First-principles data

| compound | case | functional | remark | initial-state total energy relative to the neutral site and atomic H in vacuum [eV] |
|---|---|---|---|---|
| near-interface O vacancy in polar-face SiO2/4H-SiC interface model 4 | 3.3 Å into the amorphous SiO2 from interface 1, the Si face, (0001), of 4H-SiC against SiO2, total charge 0, reaction: Si-Si + a free H atom → Si• + H-Si, or a bridge of H | LC-ωPBE | one path at one site in one model; may include a change elsewhere in the stack; the start is hardly a minimum; not checked against measurements | 0.05 |
| V_O defect in the interface region of a-Al2O3 on a-SiO2 | 0.9 Å into the amorphous SiO2 from interface 1, total charge 0, reaction: Si-Si + a free H atom → Si• + H-Si, or a bridge of H | r²SCAN+rVV10 | one path at one site in one model; the start is hardly a minimum; the reactants have a lower arrangement; not checked against measurements | -0.14 |